We ran r²SCAN on CaRh<sub>2</sub>Ga<sub>2</sub> [I4/mmm, tetragonal] and found that its electrons per atom (filled shells, Rh 4d) is 8.5, its band centre from the Fermi level (filled shells, Rh 4d) is -2.42 eV, its electrons per atom (filled shells, Ga 4s) is 1.2, its band centre from the Fermi level (filled shells, Ga 4s) is -6.91 eV, its electrons per atom (filled shells, Ga 4p) is 2.3 and its band centre from the Fermi level (filled shells, Ga 4p) is -2.93 eV.
When Sc<sub>3</sub>Mg<sub>3</sub>Pt<sub>2</sub> [P-62m, hexagonal] is calculated with r²SCAN, the electrons per atom (filled shells, Sc 3d) is 2.0, the band centre from the Fermi level (filled shells, Sc 3d) is -2.03 eV, the electrons per atom (filled shells, Pt 5d) is 9.1 and the band centre from the Fermi level (filled shells, Pt 5d) is -3.73 eV.
When Ni<sub>2</sub>Ge [P6<sub>3</sub>/mmc, hexagonal] is calculated with r²SCAN, the electrons per atom (filled shells, Ni 3d) is 8.9, the band centre from the Fermi level (filled shells, Ni 3d) is -2.15 eV, the electrons per atom (filled shells, Ge 4s) is 1.5, the band centre from the Fermi level (filled shells, Ge 4s) is -10.08 eV, the electrons per atom (filled shells, Ge 4p) is 3.1 and the band centre from the Fermi level (filled shells, Ge 4p) is -4.81 eV.
When YZr<sub>4</sub>Ru<sub>5</sub> [P4/mmm, tetragonal] is calculated with r²SCAN, the electrons per atom (filled shells, Y 4d) is 2.1, the band centre from the Fermi level (filled shells, Y 4d) is -2.18 eV, the electrons per atom (filled shells, Zr 4d) is 2.9, the band centre from the Fermi level (filled shells, Zr 4d) is -2.74 eV, the electrons per atom (filled shells, Ru 4d) is 7.4 and the band centre from the Fermi level (filled shells, Ru 4d) is -2.42 eV.